Computed values

When the (120) surface of Ni2GaGe3 in C2221 (no spin) is calculated with r2SCAN meta-GGA, the surface energy is 1.12 J/m².
When the (102) surface of La2Pt3Ge in Pmm2 is calculated with r2SCAN meta-GGA, the surface energy is 0.96 J/m².
When the orthorhombic BaAg₂Te₂(011) surface in Pnma is calculated with r2SCAN+rVV10, the surface energy is 0.57 J/m².
When the monoclinic Zn₃Se₂S(331̄) surface in Cc is calculated with r2SCAN+rVV10, the surface energy is 0.60 J/m².